compound & space group & method & remark & highest zone-center phonon [cm⁻¹] \\
\hline
Ta₂WB₆ & R3̄m, #166 & DFT (PBEsol) & without LO-TO splitting & 840 \\